GaAl3Te10 (P1, triclinic) by rVV10 (remark: doubtful: it relaxed to a cell whose proportions differ from the given one's by over 8%) => mean electron mass 0.49 electron masses
CaBa3Te4 (Cmmm, orthorhombic) by DFT (r2SCAN) (remark: doubtful) => mean electron mass 0.39 electron masses
Ge2SnF8 (C2/m, monoclinic), nanosheet, 3 layers by r²SCAN+rVV10+SOC => mean electron mass 1.10 electron masses
Na6OTe2 (P-3m1) by r²SCAN+D4 => mean electron mass 0.24 electron masses
SnCaO3 (Cmcm, orthorhombic) by mBEEF => mean electron mass 0.37 electron masses
ZrIn2I6 (R-3, rhombohedral) by r²SCAN+rVV10 => mean electron mass 1.47 electron masses
Sn2Pb2Se2STe (Amm2, orthorhombic) by r²SCAN+rVV10 => mean electron mass 0.25 electron masses
CuScSrSeTe2 (Cmcm, orthorhombic) by DFT (r2SCAN) => mean electron mass 0.54 electron masses
InCdRbI5Br (P1, triclinic) by hybrid DFT (HSE06) => mean electron mass 0.57 electron masses
ScSeCl (Pmmn), sheet, 2 layers by EV93 => mean electron mass 1.20 electron masses
TiZr2S4Se2 (Cm, monoclinic), nanosheet, 2 layers by rVV10 (remark: doubtful) => mean electron mass 0.58 electron masses
GaYF6 (Fm-3m, cubic) by DFT (r2SCAN) => mean electron mass 0.61 electron masses
Mg2VI6 (C2/m) by r²SCAN+rVV10 => mean electron mass 1.92 electron masses
HgCuAgSiS4 (I-4, tetragonal) by EV93 => mean electron mass 0.21 electron masses
CdBe2HgTe4 (I-4) by WC => mean electron mass 0.14 electron masses
GaTaOCl4 (C2, monoclinic), nanosheet, 3 layers by DFT (r2SCAN) => mean electron mass 0.77 electron masses